First-principles data

aluminum niobate (Cmmm, orthorhombic), under biaxial strain of +1% in the (100) plane; HSE06; calculated band gap 3.1 eV
Zn<sub>2</sub>TiGeO<sub>6</sub> (R3, rhombohedral); HSE06; calculated band gap 4.4 eV
In<sub>2</sub>Al<sub>3</sub>As<sub>3</sub>P<sub>2</sub> (R3m, rhombohedral), under biaxial strain of -1% in the (0001) plane; RS-DDH; calculated band gap 2.0 eV
Rb<sub>2</sub>SeCl<sub>6</sub> (Fm-3m, cubic); r2SCAN; calculated band gap 2.7 eV
Hg3PtSn8 (Pm-3m), on the lattice of Zn3PtSn8; HSE06; calculated band gap 0.0 eV
Sb2O3 (P21/c), -2.4% biaxial strain in the (010) plane; GW (G0W0@HSE06); calculated band gap 3.7 eV; vs experiment: unstrained Sb2O3 (phase not stated): band gap = 4.2 eV
WZnAl<sub>2</sub> (I-4m2, tetragonal); optB86b-vdW; calculated band gap 0.0 eV
CrB-type nickel monoboride, +6.75% shear deformation between [100] and [010]; HSE06; calculated band gap 0.0 eV; vs experiment: unstrained NiB (Cmcm): band gap = 0 eV (metallic, no gap)
Nb<sub>6</sub>RuAu (Pm-3, cubic); mBEEF; calculated band gap 0.0 eV
Ti<sub>2</sub>VNi (P4/mmm, tetragonal); OFR2; calculated band gap 0.0 eV
Hg<sub>4</sub>Zn<sub>2</sub>S<sub>3</sub>Se<sub>3</sub> (P3m1, trigonal); HISS; calculated band gap 0.8 eV
BaCuIn<sub>3</sub> (Pm-3m, cubic); HSE06; calculated band gap 0.0 eV
In<sub>5</sub>GaP<sub>5</sub>Sb (Pmm2, orthorhombic); PBE0-1/3; calculated band gap 1.9 eV
Zn<sub>4</sub>SSe<sub>3</sub> (P3m1, trigonal), -1.5% biaxial (0001) strain at constant perpendicular cell length; HSE06; calculated band gap 2.5 eV
magnesium metasilicate ilmenite, -1.5% [1-100] uniaxial strain; TASK; calculated band gap 8.9 eV; vs experiment: unstrained MgSiO3 (enstatite, Pbca): band gap = 8.8 eV (300 K, normal-incidence specular reflectance)
CdZnSn<sub>2</sub>As<sub>4</sub> (I-4, tetragonal), under an applied pressure of 6 GPa; PBE0-1/3; calculated band gap 2.0 eV